Simulation summary

## wurtzite GaN with Ca on 16.7% of the cation sites and Zr on 16.7% of the cation sites, stress-free, one quasi-random Ga32Ca8Zr8N48 cell
DFT-r2SCAN results
remark: not checked against measurements
static permittivity perpendicular to c (at fixed strain): 11.64
static permittivity along c (at fixed strain): 14.63

## wurtzite ZnO with 2.08% uncompensated vacancies on the oxygen sublattice, fully relaxed Zn₄₈O₄₇ supercell
DFT (LDA) results
remark: not checked against measurements
static permittivity perpendicular to c (at fixed strain): 9.43
static permittivity along c (at fixed strain): 10.17

## ZnO (wurtzite), (0001)-oriented film, -2% biaxial strain
DFT (LDA) results
remark: not checked against measurements
static permittivity perpendicular to c (at fixed strain): 9.14
static permittivity along c (at fixed strain): 9.73

## O-doped wurtzite AlN with O on 6.25% of anion sites and charge-compensating vacancies on 2.08% of cation sites, (0001)-oriented film, -2% biaxial strain, Al₄₇N₄₅O₃ supercell
DFT-PBEsol results
remark: not checked against measurements
static permittivity perpendicular to c (at fixed strain): 7.78
static permittivity along c (at fixed strain): 9.40

## wurtzite AlN doped with 8.33% Lu on the cation sites, zero stress, one Al₄₄Lu₄N₄₈ special quasirandom structure (SQS)
DFT-HSE06 results
static permittivity perpendicular to c (at fixed strain): 8.14
static permittivity along c (at fixed strain): 9.94

## Ca and Hf co-doped wurtzite GaN (16.7% and 16.7% of cation sites, respectively), (0001) film, εxx = εyy = 0%, single SQS cell (Ga₃₂Ca₈Hf₈N₄₈)
r²SCAN+rVV10 results
remark: not checked against measurements
static permittivity perpendicular to c (at fixed strain): 11.01
static permittivity along c (at fixed strain): 13.45

## anion-substituted WZ ZnO ([Se] = 2.08% of anions), fully relaxed Zn₄₈O₄₇Se supercell
DFT (LDA) results
remark: not checked against measurements
static permittivity perpendicular to c (at fixed strain): 9.62
static permittivity along c (at fixed strain): 10.40

## Ga and Y co-doped wurtzite AlN (4.17% and 4.17% of cation sites, respectively), zero stress, one Al₄₄Ga₂Y₂N₄₈ special quasirandom structure (SQS)
DFT-PBEsol results
static permittivity perpendicular to c (at fixed strain): 8.70
static permittivity along c (at fixed strain): 10.33

## wurtzite ZnO doped with 41.7% Be on the cation sites, zero stress, one Zn₂₈Be₂₀O₄₈ special quasirandom structure (SQS)
r²SCAN+rVV10 results
remark: not checked against measurements
static permittivity perpendicular to c (at fixed strain): 8.87
static permittivity along c (at fixed strain): 9.31

## wurtzite GaN with Mg on 18.8% of the cation sites and compensating vacancies on 6.25% of the N sites, stress-free, one quasi-random Ga39Mg9N45 cell
r²SCAN+rVV10 results
remark: not checked against measurements
static permittivity perpendicular to c (at fixed strain): 9.70
static permittivity along c (at fixed strain): 10.68

## wurtzite GaN doped with 33.3% La on the cation sites, (0001) film, εxx = εyy = 0%, single SQS cell (Ga₃₂La₁₆N₄₈)
DFT-PBEsol results
remark: not checked against measurements
static permittivity perpendicular to c (at fixed strain): 18.52
static permittivity along c (at fixed strain): 20.97

## Zn and Hf co-doped wurtzite AlN (8.33% and 8.33% of cation sites, respectively), (0001) film, εxx = εyy = +3%, single SQS cell (Al₄₀Zn₄Hf₄N₄₈)
r²SCAN+rVV10 results
remark: not checked against measurements
static permittivity perpendicular to c (at fixed strain): 9.15
static permittivity along c (at fixed strain): 12.35